DFT results

formula  system  theory  remark  E$_{slab}$+ads − E$_{slab}$ − E$_{ads}$,free [eV]
hexafluoroacetylacetone (enol) adsorbed on α-quartz SiO2(0001) with 9.7 geminal silanols per nm²  coverage 0.70 × 10¹⁴ cm⁻², molecular state  r²SCAN+rVV10  this method missed its lab check  -0.64